Task: estimate the RPBE result for MoSeTe (P-3m1).
Answer: hole eff. mass (directional harmonic avg.) 1.001 m0

Task: estimate the LDA result for LaGe2NbO8 (I-4m2) (remark: doubtful).
Answer: hole eff. mass (directional harmonic avg.) 0.831 m0

Q: What does r²SCAN+D3(BJ) give for a two-dimensional crystal of ordered GaTe0.5Se0.5 (P6_3mc) (1 layer)?
A: The hole eff. mass (directional harmonic avg.) is 0.204 m0.

Task: estimate the LDA result for a two-dimensional crystal of CdI2-type MgI2 (P-3m1) (1 layer).
Answer: hole eff. mass (directional harmonic avg.) 0.921 m0

Task: estimate the rev-vdW-DF2 result for a two-dimensional crystal of rhombohedral WS2 (2 layers).
Answer: hole eff. mass (directional harmonic avg.) 1.037 m0

Q: What does LDA give for Zr2TiSi3O12 (P2) (remark: doubtful)?
A: The hole eff. mass (directional harmonic avg.) is 2.228 m0.

Q: What does rVV10 give for ordered ThSe0.5S2.5 (Pm)?
A: The hole eff. mass (directional harmonic avg.) is 1.303 m0, the Voigt–Reuss–Hill shear modulus is 14.37 GPa, the Hill Young's modulus E_H is 37.85 GPa, the ω_max(Γ) of the simulation cell is 468.3 cm-1, the energy relative to the composition-weighted average of ThSe3 and ThS3 in their P21/m forms is -8.852 meV atom⁻¹ and the Poisson's ratio (Voigt–Reuss–Hill average) is 0.317.

Task: estimate the PBE+D3(BJ) result for ordered Sb2S1.5Te1.5 (P2_1/m).
Answer: hole eff. mass (directional harmonic avg.) 0.261 m0

Task: estimate the PBE+D3(BJ) result for BiSbSe2I2 (Pmc2_1) (remark: doubtful).
Answer: hole eff. mass (directional harmonic avg.) 0.620 m0

Task: estimate the GGA-PBE result for Li3PSe3S (Cm).
Answer: hole eff. mass (directional harmonic avg.) 1.114 m0 and energy relative to the composition-weighted average of Li3PS4 and Li3PSe4 in their I-42m forms 1.603 meV atom⁻¹

Q: What does PBE+D4 give for a sheet of In2TeSe (R3m) (2 layers)?
A: The hole eff. mass (directional harmonic avg.) is 1.630 m0.

Task: estimate the LDA result for CdHgGa2Al2Te8 (C2).
Answer: hole eff. mass (directional harmonic avg.) 0.216 m0

Task: estimate the LDA result for a two-dimensional crystal of ordered AlTe0.5S0.5.
Answer: hole eff. mass (directional harmonic avg.) 0.213 m0

Task: estimate the r²SCAN+D4 result for ordered InSe0.5S0.5 (P-3m1).
Answer: hole eff. mass (directional harmonic avg.) 0.251 m0

Q: What does GGA-PBE give for KNaH2Se2 (Pm)?
A: The hole eff. mass (directional harmonic avg.) is 0.782 m0.

Task: estimate the PBE+D3(BJ) result for a two-dimensional crystal of MgSn5O6 (Pm) (1 layer) (remark: doubtful).
Answer: hole eff. mass (directional harmonic avg.) 4.610 m0

Q: What does LDA give for GeSnSiN4 (Cm) (remark: doubtful)?
A: The hole eff. mass (directional harmonic avg.) is 0.956 m0.

Task: estimate the WC result for KLaTi2O6 (Fm-3m).
Answer: hole eff. mass (directional harmonic avg.) 1.184 m0, Voigt–Reuss–Hill shear modulus 117.5 GPa, Hill Young's modulus E_H 294.0 GPa, elastic stiffness coefficient c11 362.3 GPa, elastic stiffness coefficient c12 114.2 GPa and elastic stiffness coefficient c44 113.3 GPa

Task: estimate the r²SCAN+rVV10 result for Ge2Sb2Se5 (P-3m1).
Answer: hole eff. mass (directional harmonic avg.) 0.190 m0

Task: estimate the r²SCAN result for ordered Zn0.75Cd0.25O (P-43m).
Answer: hole eff. mass (directional harmonic avg.) 0.401 m0, Voigt–Reuss–Hill shear modulus 31.51 GPa, Hill Young's modulus E_H 87.83 GPa, ω_max(Γ) of the simulation cell 526.0 cm-1, energy relative to the composition-weighted average of ZnO and CdO in their F-43m forms 23.44 meV atom⁻¹ and Poisson's ratio (Voigt–Reuss–Hill average) 0.394

Q: What does PBE+D3(BJ) give for Mg6SSe2Te3 (Cm)?
A: The hole eff. mass (directional harmonic avg.) is 0.598 m0.

Q: What does GGA-PBE give for Al3InGa2Sb6 (P1)?
A: The hole eff. mass (directional harmonic avg.) is 0.078 m0 and the energy relative to the composition-weighted average of In2GaSb3 and Al2GaSb3 in their Cc forms is 3.386 meV atom⁻¹.

Task: estimate the GGA-PBE result for InGaAlAs3 (Imm2).
Answer: hole eff. mass (directional harmonic avg.) 0.063 m0

Q: What does GGA-PBEsol give for ordered CdS0.75Te0.25 (Pmm2) (remark: doubtful)?
A: The hole eff. mass (directional harmonic avg.) is 0.197 m0.

Q: What does GGA-PBE give for Sc2TiSiO7 (Cm) (remark: doubtful)?
A: The hole eff. mass (directional harmonic avg.) is 5.335 m0.

Q: What does GGA-PBEsol give for In2GaAl2As5 (R3m) (remark: doubtful: the gap is so narrow that the bands may be inverted)?
A: The hole eff. mass (directional harmonic avg.) is 0.067 m0.

Q: What does WC give for MgSiO3 (C2/m) (remark: doubtful)?
A: The hole eff. mass (directional harmonic avg.) is 8.820 m0.

Task: estimate the GGA-PBEsol result for Ga2AlPAs2 (P3m1).
Answer: hole eff. mass (directional harmonic avg.) 0.144 m0, Voigt–Reuss–Hill shear modulus 44.49 GPa, Hill Young's modulus E_H 111.5 GPa, elastic stiffness coefficient c11 143.6 GPa and elastic stiffness coefficient c12 46.34 GPa

Q: What does r²SCAN give for K3NaTeSeO8 (P3m1) (remark: doubtful)?
A: The hole eff. mass (directional harmonic avg.) is 3.754 m0.

Task: estimate the r²SCAN result for a two-dimensional crystal of ScGe2SbSe5 (P3m1) (1 layer).
Answer: hole eff. mass (directional harmonic avg.) 0.374 m0

Task: estimate the GGA-PBEsol result for Mg3ZnGe2O8 (P-3m1) (remark: doubtful).
Answer: hole eff. mass (directional harmonic avg.) 1.472 m0

Q: What does GGA-PBEsol give for ZrGeO4 (Pmn2_1)?
A: The hole eff. mass (directional harmonic avg.) is 3.464 m0.